Formula & Symmetry & Case & Functional & Remark & Surface energy [J/m2] \\
\hline
AgCuHgGeS4 & I-4 & (110) facet & r²SCAN+rVV10 & - & 0.63 \\
LiNi2O4 & Imma & (001) facet & r2SCAN & may be polar & 1.16 \\
CaPb23O24 & Amm2 & (010) facet & r²SCAN+rVV10 & - & 0.70 \\
TiNb4C4 & C2/m & (131) facet & r2SCAN & - & 2.38 \\
Ba2ZnAs2 & Ibam & (110) facet & r2SCAN & - & 0.50 \\
SrIr2Ge2 & I4/mmm & (001) facet & r2SCAN & - & 0.95 \\
Bi12In3CrO28 & P1 & (010) facet & r2SCAN & - & 0.47 \\
Hf2CAs & P6_3/mmc & (10-12) facet & r2SCAN & - & 1.91 \\